DFT results

β-Si3N4(0001) with 6.0 Si-H per nm² alongside 6.0 NH per nm², recoil ejection of SiH from the surface, kick along the outward normal to the group SiH as a whole, which has 3 Si-N bonds to the surface and whose Si lies 1.16 Å below the highest atom, 1.50 nm² cell at 0 K by r2SCAN molecular dynamics (remark: not checked against measurements; may be off, as the trajectory didn't conserve energy well) -> threshold recoil energy at which the Si leaves as SiH2(NH) 19.4 eV
Br-modified Si(100) (13.5 Br atoms/nm² added to the clean p(2×2) buckled-dimer surface), recoil ejection of Si2Br5 from the surface, kick along the outward normal to the group Si2Br5 as a whole, which has 1 Si-Si bond to the surface and whose Si lies 3.48 Å below the highest atom, 1.18 nm² cell at 0 K by r2SCAN molecular dynamics (remark: this method missed its lab check on differences between elements' cohesive energies; may be off, as the trajectory didn't conserve energy well; the threshold for a recoil of one of its atoms alone could be quite different) -> minimum recoil energy for ejection 1.88 eV, recoil threshold in units of the frozen-atom removal energy 0.83